Computed values

| crystal | system | functional | remark | shortest N–N distance [angstrom] | N–Si distance of closest approach [angstrom] | N–Ti distance of closest approach [angstrom] | shortest Si–Si distance [angstrom] | Si–Ti distance of closest approach [angstrom] | shortest Ti–Ti distance [angstrom] |
|---|---|---|---|---|---|---|---|---|---|
| a-Ti₄₅Si₃₀N₂₅ | melt-quenched | GGA-PBEsol | a learned potential made the glass | 2.40 | 1.73 | 1.86 | 2.29 | 2.36 | 2.59 |